First-principles data

r2SCAN+rVV10 run on Se5TeTi2Zr (P3m1), -1.5% equibiaxial strain in (0001) finished: mean atomic volume = 23.7 Å^3/atom